| Formula | Symmetry | Functional | Speed of sound (shear waves, polycrystal) [km s⁻¹] | ΘD (elastic) [K] |
|---|---|---|---|---|
| BGaTi3 | Cmcm, #63 | HSE06 | 4.402 | 591.9 |